DFT results

When AgGa3Al (P63mc) is calculated with rev-vdW-DF2 (remark: doubtful), the density of states within about 0.4 eV of the Fermi level is 0.341 states/eV per atom. We ran DFT (r2SCAN) on a tin substitutional on gallium (Sn_Ga) in CGaMo2 MAX phase (P63/mmc, hexagonal) (1 out of 8) and found that its density of states within about 0.4 eV of the Fermi level is 0.570 states/eV per atom. We ran hybrid DFT (HSE06) on a tin substitutional on indium (Sn_In) in Ag3In (P63/mmc, hexagonal) (1 out of 6) and found that its density of states within about 0.4 eV of the Fermi level is 0.275 states/eV per atom. When Ta2ReMn (Pmma) is calculated with DFT-PBEsol, the density of states within about 0.4 eV of the Fermi level is 0.383 states/eV per atom, the shear modulus (Hill average) is 134.3 GPa, the Young's modulus (Hill average) is 347.0 GPa, the highest zone-centre vibration of the computed cell is 282.4 cm⁻¹, the Poisson's ratio (Hill average) is 0.292 and the longitudinal speed of sound in a polycrystal is 5.227 km/s. When Pt6TeSe5 (R32) is calculated with DFT-PBEsol, the density of states within about 0.4 eV of the Fermi level is 0.551 states/eV per atom. We ran r²SCAN+rVV10 on a molybdenum substitutional on magnesium (Mo_Mg) in hexagonal B2Mg (1 out of 8) and found that its density of states within about 0.4 eV of the Fermi level is 0.296 states/eV per atom. When AsP2Sc4Se (P4/mmm, tetragonal) is calculated with DFT (r2SCAN), the density of states within about 0.4 eV of the Fermi level is 0.236 states/eV per atom, the shear modulus (Hill average) is 67.75 GPa, the Young's modulus (Hill average) is 165.3 GPa, the energy of mixing from Sc4As3Se and Sc4P3Se in the Pm-3m structure is 5.730 meV/atom, the Poisson's ratio (Hill average) is 0.220 and the longitudinal speed of sound in a polycrystal is 6.700 km/s. When VPd12 (Im-3) is calculated with r²SCAN+SOC, the density of states within about 0.4 eV of the Fermi level is 1.180 states/eV per atom. When the neutral gallium self-interstitial (Ga_i) in ordered Sc3.5Ga1.5N (Cmmm, orthorhombic) (24-atom host supercell) is calculated with DFT (LDA), the density of states within about 0.4 eV of the Fermi level is 0.489 states/eV per atom. We ran DFT (LDA) on a neutral chlorine vacancy (V_Cl) (site 2 of 2) in AgCl6Na2Pb (R3, rhombohedral) (30-atom host supercell) and found that its density of states within about 0.4 eV of the Fermi level is 0.290 states/eV per atom. We ran DFT (r2SCAN) on Rh3CoRu3Ti (Pmm2) and found that its density of states within about 0.4 eV of the Fermi level is 1.008 states/eV per atom, its spin polarisation near the Fermi level is 4.60 % and its largest spin moment on one atom is 1.830 μB. We ran BEEF-vdW on a lead substitutional on arsenic (Pb_As) (site 1 of 2) in As3Sc4Te (P63/mmc, hexagonal) (1 out of 18) and found that its density of states within about 0.4 eV of the Fermi level is 0.316 states/eV per atom.